Crystal	Symmetry	System	Theory	Remark	Result	experimental value
wurtzite aluminium nitride(10-10)	P6_3mc, hexagonal	8.1-Å-thick slab	DFT-PBEsol	-	valence band maximum below the vacuum level 5.76 eV	AlN (P63mc): ionisation energy 9.5 eV (air-exposed epitaxial film, unchanged after sputter and anneal, synchrotron ARUPS)
Hg4SSe2Te	Amm2, orthorhombic	-	DFT (LDA)	-	calculated ε(lowest unoccupied) − ε(highest occupied) 0.000 eV	-
CaZn2As2	P-3m1	(10-11) surface, 6.4 Å film	PW91	-	E_vac − E_CBM 3.65 eV	-
GeSi(11-20)	P3m1, trigonal	H-terminated 3.9 Å slab	DFT-PBEsol	-	valence band maximum below the vacuum level 4.97 eV	-
C2NbSi	P6_3mc, hexagonal	-	DFT-PBE	doubtful: it includes the strain energy of another functional's geometry	heat of formation 0.12 eV/atom	-
ferroelectric LiTaO3	R3c	Hg substituting for Li, 1 in 8	DFT-PBE	-	M_tot per cell 0.997 Bohr magnetons; maximum local spin moment 0.400 Bohr magnetons	-
Rh3Te4	C2/m	-	DFT-PBEsol	-	DOS within ~0.2 eV of EF 0.555 states/eV per atom	-
MoTaZr	Cmmm, orthorhombic	-	DFT-PBE	-	mean atomic volume 18.8 Å³/atom	-